DFT results

When oxygen interstitial in the subsurface region of NiSi2(111) (Si-terminated) (O coverage of 2.0 atoms/nm², most favorable site at most 2.58 Å beneath the surface) is calculated with BEEF-vdW on rescaled rev-vdW-DF2 geometries (remark: the same calculation in rev-vdW-DF2 missed its lab check on pure metals), the absorption energy (μ_O = E(H2O) − E(H2), gas-phase references, exothermic negative) is 0.95 eV and the ΔE vs. O(ads) is 0.90 eV.

When a carbon dopant on a silicon site (C_Si) in ZrSi (zirconium monosilicide) (space group Cmcm, #63) is calculated with LAK + defect scattering theory (remark: not checked against measurements), the orientationally averaged specific residual resistivity (dilute limit) is 7.95 μΩ cm per at.%.